## ordered Hf0.5Zr0.5O2 (space group Pc), Sr–Si defect pair (SrHf–SiHf), an ordered alloy
HSE06 hybrid DFT results
binding energy (positive if they attract) (Fermi level at mid-gap): 0.79 eV